Computed values

Q: What does rev-vdW-DF2//r2SCAN+rVV10 give for the reaction Ru(EtCp)2 → Ru(EtCp)* + EtCp* (Ru(EtCp)2 = bis(ethylcyclopentadienyl)ruthenium) at a full inhibitor layer of butylphosphonic acid (bound by BuPO3H2 → PC4H10O3* + ½ H2; 5.9 per nm²) on Mo(110) (clean surface) (1.54 nm² cell) (remark: not checked against measurements; a structure isn't fully relaxed; a surface atom is drawn up, over an unknown barrier; from a constrained structure, not a true saddle; its electronic state is in doubt)?
A: The transition-state energy (relative to the separated reactants) is 9.10 eV, the activation barrier (from the adsorbed state) is 9.55 eV and the shift of the transition-state energy by the inhibitor (inhibited less uninhibited surface, each at its best site) is 11.26 eV.

Q: What does DD-PBE0 + transition-state theory with r2SCAN prefactors give for an O vacancy in amorphous In2O3 (180-atom sample no. 5) (remark: a learned potential made the glass; not checked against measurements)?
A: The activation energy of the defect's diffusivity (charge +2, 100 to 400 °C) is 1.14 eV and the log10 of the diffusivity's Arrhenius prefactor in cm²/s (charge +2, 100 to 400 °C) is -1.7.

Q: What does r2SCAN ΔSCF on r2SCAN+rVV10 geometries give for an O atom (in C4H9O; bonded to C, and to 3 Ru of the surface) of reacted butanal (turned into C4H9O (with H from the slab, on Ru)) on Ru(0001), with a full layer of H in fcc hollows (coverage 0.99 per nm²) (remark: its lab check passed, but had no case like this; other products may be lower)?
A: The core-level O 1s binding energy (from the Fermi level, calibrated to one measured line) is 531.21 eV.

Task: estimate the HSE06+D3(BJ)//r2SCAN+rVV10 result for an adsorbed Mg monomer on fully H-capped Si(111) (one H per topmost Si) (unreacted with the surface) (remark: the same calculation in r2SCAN+rVV10 missed its lab check).
Answer: binding energy against the free atom (positive if bound) 0.30 eV

Task: estimate the rev-vdW-DF2 result for Mn_2/Ge(100)-p(2×2), clean, asymmetric dimers (lowest form found, including any reaction with the surface) (remark: the same calculation in r2SCAN+rVV10 missed its lab check; it reacts with the surface, and a lower structure may well be missing; its magnetic state differs between methods).
Answer: binding energy per atom against free atoms (positive if bound) 2.82 eV

Task: estimate the r2SCAN-D4//ωB97X-D3(BJ) result for gaseous Rh(C2H4)(CO) (name: carbonyl(ethylene)rhodium) (remark: not checked against measurements; a ground state's spin is unsure).
Answer: adiabatic ionization energy 7.30 eV

Q: What does RPBE//rev-vdW-DF2 give for Sc(N(CH3)2)2 adsorbed on Al/Sc-terminated Al3Sc(111) (remark: the same calculation in rev-vdW-DF2 missed its lab check)?
A: The formation energy (against Sc(s), CH4(g), NH3(g) and H2(g)) is 3.22 eV.

Task: estimate the optB86b-vdW result for a parallel-oriented MoS2 bilayer during a lateral shift of its top layer from AbA BcB to AbA CaC stacking (under a vertical pressure of 4 GPa, sites lettered from the bottom, anions in capitals) (remark: not checked against measurements; sensitive to the choice of valence shells).
Answer: energy of a shear domain wall (Frenkel-Kontorova model) 1.473 eV/nm, energy of a tensile domain wall (Frenkel-Kontorova model) 2.381 eV/nm and width of a tensile domain wall (Frenkel-Kontorova model) 4.02 nm

Q: What does r2SCAN+rVV10 give for the reaction MoOCl4 → MoCl4* + O* on bare Co(0001) (0.84 nm² cell) (remark: this method missed its lab check on barriers; other bonds change too; the adsorbed molecule has a nearly broken bond; the path was followed in a higher electronic state)?
A: The activation barrier (from the adsorbed state) is 0.86 eV.

Task: estimate the transition-state theory on r2SCAN+rVV10 result for the reaction [C5H7O2]* + MoCl5 → Cl* + [C5H7O2]MoCl4 at a full inhibitor layer of acetylacetone (enol) (bound by Hacac + NH2* → C5H7O2* + NH3; 3.4 per nm²), less one molecule per cell, on a-Si3N4 surface bearing 4.3 NH2 groups and 4.3 NH groups per nm² (1.16 nm² cell, gas at 10 Pa) (remark: not checked against measurements; its edge-sharing tetrahedra may be unusually reactive; one patch of a glass that a learned potential made; the slab has a lower form; with estimated vibrations).
Answer: log10 of the prefactor of the reaction from the adsorbed state in s⁻¹ (400 °C) 13.2 and log10 of the rate constant of the reaction from the adsorbed state in s⁻¹ (400 °C) -11.9

Q: What does rev-vdW-DF2 on r2SCAN+rVV10 geometries give for one N2 molecule in porous OSG (SiCOH) with CH3/Si = 2/3 (Si27C18O45H54 cell) (remark: not checked against measurements; the glass is a bond-switching model; in some cells a lower path may be missing, or the top is approximate, as no saddle converged, or what the saddle joins is unconfirmed)?
A: The barrier to permeation (highest point of the easiest path through the glass, relative to the free gas, median over 5 cells) is -0.11 eV and the barrier to diffusion (highest point of the easiest path through the glass, relative to the lowest site, median over 5 cells) is 0.08 eV.

Q: What does LC-ωPBE-D3(BJ)/SMD//B3LYP-D4 give for the aqueous oxidation of the Si-Si bond of SiH2(OH)-Si(SiH3)(GeH3)2 (a cluster model of SiGe) by peracetic acid (3 further explicit waters, etchant at 1 mol/L, multistep oxidation) (remark: this method missed its lab check)?
A: The Gibbs energy of the reactant complex relative to the separated reactants (25 °C) is 23.0 kJ/mol, the Gibbs energy of the first transition state relative to the separated reactants (Si-O forms and H transfer, 25 °C) is 81.4 kJ/mol, the Gibbs energy of the intermediate relative to the separated reactants (adduct, 25 °C) is 77.8 kJ/mol, the Gibbs energy of the second transition state relative to the separated reactants (Si-O forms, Si-Si breaks and O-O breaks, 25 °C) is 96.8 kJ/mol and the Gibbs energy of the product complex relative to the separated reactants (25 °C) is -484.4 kJ/mol.

Q: What does scalar-relativistic PBE0 give for a pair of neutral Te and Hg atoms in vacuum (lowest electronic state found, relative to the separate atoms) (remark: not checked against measurements)?
A: The interaction energy (2.6 Å apart) is -0.174 eV.

Task: estimate the r2SCAN-D4//ωB97X-D3(BJ) result for gas-phase negative ion formation via e⁻ + SnClBr2 → SnBr2 + Cl⁻ (remark: not checked against measurements).
Answer: thermochemical threshold energy at 0 K -1.46 eV

Q: What does transition-state theory on HSE06-D3(BJ)//r2SCAN+rVV10 give for the reaction Mo(CO)6 → Mo(CO)5* + CO on OH-terminated amorphous Ta2O5 (4.7 OH nm⁻²) (1.27 nm² cell, gas at 10 Pa) (remark: r2SCAN+rVV10 missed its lab check on sticking probabilities; one patch of a glass that a learned potential made; the slab has a lower form)?
A: The Arrhenius activation energy of the reaction from the adsorbed state (250 °C) is 1.27 eV, the log10 of the rate constant of the reaction from the adsorbed state in s⁻¹ (250 °C) is 0.8, the log10 of the reverse rate constant in s⁻¹ (250 °C) is 6.0 and the log10 of the reaction probability per collision (250 °C) is -7.9.

Task: estimate the r2SCAN result for m-phase HfO2 (P21/c) with a silicon content of 6.25% of all cations (stress-free, one quasi-random Hf30Si2O64 cell) (remark: not checked against measurements).
Answer: energy relative to the polar Pca21 phase -57.9 meV per formula unit